According to DFT (r2SCAN), YLaO<sub>3</sub> in P-3m1, no. 164 has a lowest ω<sub>opt</sub>(Γ) (< 0 if imaginary) of 71.05 cm⁻¹.